DFT results

PBE0-D3(BJ) gives the gas-phase reaction GaH2(OiPr) → GaH(OiPr) + H a reactant Ga-H distance to the leaving group of 1.550 angstrom, a Σ(Wiberg-Mayer bond orders) to the leaving ligand of 0.91, a relaxed force constant of the cleaved bond, before cleavage of 230 N/m, a net charge on the dissociating ligand in the undissociated reactant from Bader analysis of -0.38 e and an unrelaxed electronic dissociation energy of 336 kJ mol⁻¹.